Simulation summary

PaPt3 (space group P63/mmc, no. 194)
functional: r²SCAN
density: 18.84 g cm⁻³
energy of cohesion: 6.95 eV atom⁻¹
N(E_F): 0.43 per eV per atom

FeNiP (space group P-62m, no. 189)
functional: r²SCAN
density: 7.12 g cm⁻³
N(E_F): 0.49 per eV per atom

nitratine (sodium nitrate) (space group R-3c, no. 167)
functional: GGA-PBE
density: 2.14 g cm⁻³
energy relative to competing phases: -244 meV/atom
energy of cohesion: 4.10 eV atom⁻¹
experimental value: density 2.26 g/cm³ (293 to 298 K), cohesive energy 1795.4 kJ/mol, or 3.7216 eV per atom (enthalpy of atomisation at 298 K)

Na2HfSb2 (space group P-3m1, no. 164), NM calculation
functional: r2SCAN+rVV10
density: 5.74 g cm⁻³
energy of cohesion: 3.37 eV atom⁻¹
N(E_F): 0.10 per eV per atom